{"formula": "IrNi3CuAl5", "sg": "P4mm", "case": "(110) surface, 8.2 Å film", "xc": "HSE", "electronic density of states near the Fermi level (within about 0.2 eV) [states/eV per atom]": 0.349}
{"formula": "NaAg2TlSe2", "sg": "P-3m1", "case": "(11-20) surface, 8.9 Å film", "xc": "HISS+SOC", "calculated E_gap [eV]": 1.68}
{"formula": "Sr2SnO4", "sg": "Cmce", "case": "(110) surface, 13.0 Å film", "xc": "r²SCAN", "VBM depth below vacuum [eV]": 5.45}
{"formula": "MoPt₉Cu₂", "sg": "P4/mmm", "case": "neutral vacant Pt site (site 1 of 4), 48-atom cell", "xc": "r²SCAN", "average outward displacement of the defect's nearest neighbors [Å]": -0.074, "maximum host-atom displacement Δr_max [Å]": 0.099}
{"formula": "Ta2NbRu4Co5", "sg": "Pm", "case": "neutral Ru vacancy (next to 6 Co, 1 Nb, 2 Ru and 3 Ta), 24-atom cell", "xc": "GGA-PBEsol", "electronic density of states near the Fermi level (within about 0.4 eV) [states/eV per atom]": 1.137}
{"formula": "MgSc2Mn", "sg": "P4/mmm", "case": "(110) surface, 4.5 Å film", "xc": "LDA+SOC", "work function [eV]": 3.49}
{"formula": "magnesium wolframate", "sg": "C2/c", "case": "two-dimensional crystal, 2 layers", "xc": "r2SCAN+D3(BJ)", "conduction-band effective mass [m_0]": 2.08}
{"formula": "cobalt diselenide", "sg": "C2/m", "case": "(100)-oriented surface, 8.8 Å film", "xc": "HSE03", "work function [eV]": 5.34}
{"formula": "BaSiSe₃", "sg": "C2/m", "case": "(001)-oriented surface, 16.0 Å film", "xc": "GGA-PBEsol", "electron affinity χ [eV]": 2.74}
{"formula": "Ta₅Sn", "case": "thin (010)-oriented layer, about 14 Å thick ({110} on the underlying cubic axes), with W for the outermost Ta", "xc": "GGA-PBEsol", "average nearest-neighbour interatomic distance [Å]": 2.759, "geometric thickness (center to center of the outermost atoms) [Å]": 11.36, "distance from a substituted site to the nearest host atom in the film [Å]": 2.664}
{"formula": "W₂MoSe₂Te₄", "sg": "P3m1", "case": "neutral vacant Te site (site 4 of 4), 36-atom cell, from the pure elements", "xc": "BEEF-vdW", "remark": "doubtful: it includes the strain energy of another functional's geometry", "energy of formation [eV]": 2.00}
{"formula": "Mg₄GaSn₅", "sg": "P4/mmm", "case": "(101)-oriented surface, 9.9 Å film", "xc": "GGA-PBEsol", "specific surface energy [J/m²]": 0.64}
{"formula": "InAlPSb", "sg": "R3m", "case": "Mg atom occupying an In lattice site (next to 4 Sb), 1 in 8", "xc": "r²SCAN", "remark": "doubtful: the moment doesn't fit the electron count, so bands are partly filled on this k-mesh", "total magnetic moment per cell [Bohr magnetons]": 0.543, "maximum site-projected spin moment [Bohr magnetons]": 0.043}
{"formula": "AlBAs₂", "sg": "P-4m2", "case": "(100)-oriented surface, 12.8 Å film", "xc": "HSE", "electron affinity χ [eV]": 4.48}
{"formula": "Mg₂Zn₂Se₃Te", "sg": "Cm", "case": "(010)-oriented surface, 10.4 Å film", "xc": "HISS", "electron affinity χ [eV]": 3.21}
{"formula": "CsTlCu2Cl4", "sg": "I222", "xc": "PET-OMAD-S+D3(BJ) (machine-learned potential)", "remark": "doubtful: it relaxed to a cell whose proportions differ from the given one's by over 8%; without LO-TO splitting", "highest optical phonon frequency at Γ [cm⁻¹]": 397}
{"formula": "Ti₂TaNbN₄", "sg": "I4/mmm", "case": "(100)-oriented surface, 4.3 Å film", "xc": "r²SCAN", "specific surface energy [J/m²]": 1.34}
{"formula": "Mg₄BeZnS₄Se₂", "sg": "Amm2", "xc": "PET-OMat-S+D3(BJ) (machine-learned potential)", "heat of formation [eV atom⁻¹]": -1.11}
{"formula": "Mg₃HgSe₃Te", "sg": "Pm", "xc": "optB86b-vdW+U", "calculated E_gap [eV]": 0.97}
{"formula": "InTe", "sg": "I4/mcm", "case": "Sr substituting for In (4-fold site), 1 in 16", "xc": "r²SCAN", "remark": "doubtful", "substitution energy [eV]": -1.91}
{"formula": "Mg₂InBi", "sg": "P4/mmm", "xc": "r2SCAN+SOC", "electronic density of states near the Fermi level (within about 0.4 eV) [states/eV per atom]": 0.357}
{"formula": "wurtzite zinc telluride", "case": "Fe atom occupying a Zn lattice site, 25% Fe", "xc": "BLYP", "remark": "doubtful: the moment doesn't fit the electron count, so bands are partly filled on this k-mesh", "total magnetic moment per cell [Bohr magnetons]": 3.888, "maximum site-projected spin moment [Bohr magnetons]": 3.451}
{"formula": "Au3Zn", "sg": "P-6m2", "case": "(11-20) surface, 5.8 Å film", "xc": "r²SCAN", "specific surface energy [J/m²]": 0.92}
{"formula": "CaPdAlSi₂", "sg": "I-4m2", "case": "(100)-oriented surface, 8.1 Å film", "xc": "HSE", "remark": "doubtful: it includes the strain energy of another functional's geometry", "specific surface energy [J/m²]": 1.18}